Simulation summary

2H-MoS2 (P63/mmc), S vacancy, in the growth that favours it most
functional: r2SCAN+rVV10 with HSE06 band edges
remark: The perfect crystal gains by a distortion that a defect or a carrier set off in another calculation, so it is probably unstable at 0 K, and these numbers are for the undistorted form
formation energy with Fermi level at valence band top (charge 0): 1.53 eV
formation energy with Fermi level at valence band top (charge -1): 2.49 eV
formation energy with Fermi level at valence band top (charge -2): 4.14 eV

Cu2HgSiTe2Se2 (C2, no. 5), (110) surface, terminated by a half layer of Hg, with Se beneath, from the bulk band edges
functional: HSE06
electron affinity: 4.14 eV